First-principles data

crystal, symmetry, case, functional, energy relative to the unstrained cell [meV/atom], "mean in-plane stress, positive in tension [GPa]"
Sr6GaN5, "P6_3/mcm, #193", (0001)-plane biaxial strain: +1%, SevenNet-l3i5+D3(BJ) (machine-learned potential), 1.768, 1.360
LiLa2FeO6, R-3, +2.4% biaxial strain in the (0001) plane, CHGNet 0.3.0 (machine-learned potential), 6.393, 3.676